At the HSE06 (relaxed in HSE06) level, interstitial H in amorphous In-Ga oxide (In:Ga = 1:5) (remark: a learned potential made the glass; not checked against measurements; a larger cell would probably lower r2SCAN's barrier at some sites) shows a standard deviation among sites of the lowest single-hop barrier for hydrogen hopping from a metal to a hydroxyl, charge state -1 of 0.31 eV.
At the DD-PBE0 level, an O vacancy holding two H in amorphous In-Ga oxide (In:Ga = 3:1) (remark: a learned potential made the glass; not checked against measurements; only 4 of 8 sites gave a value; a larger cell would probably lower r2SCAN's barrier at most sites) shows a σ over sites of the lowest single-step Ea (2 M–H → H2, q = 0) of 0.12 eV.